Task: estimate the r2SCAN+rVV10 result for single Sr atom on free-standing monolayer 1H-WS<sub>2</sub> with a V_WS3 vacancy complex (one W and three neighbouring S, cut from the upper face) (adsorption site on approach from below).
Answer: Bader effective charge of Sr, positive for electron loss 1.56 e, local magnetic moment on the Sr atom from Hirshfeld partitioning 0.00 μB, spin moment of the whole cell (N↑ − N↓) 0.0 μB, nearest-neighbor Sr–S distance 2.89 Å and nearest-neighbor Sr–W distance 3.35 Å